Calculated properties

| Formula | Symmetry | Method | N(E) within ~0.4 eV of E$_F$ [states/eV per atom] |
|---|---|---|---|
| Hf7ZrC3N5 | P3m1 | DFT-PBEsol | 0.269 |